At the HSE06 (relaxed in HSE06) + transition-state theory with r2SCAN prefactors level, interstitial H in a-InGaZnO4 at a reduced density of 4.75 g/cm³ (168-atom sample no. 7) (remark: a learned potential made the glass; the activation energy is too high, to judge by measurements) shows a log10 of the defect diffusion coefficient in cm²/s for charge state +1 at 100 °C of -22.4, a log10 of the defect diffusion coefficient in cm²/s for charge state +1 at 200 °C of -17.8, a log10 of the defect diffusion coefficient in cm²/s for charge state +1 at 300 °C of -14.9 and a log10 of the defect diffusion coefficient in cm²/s for charge state +1 at 400 °C of -12.8.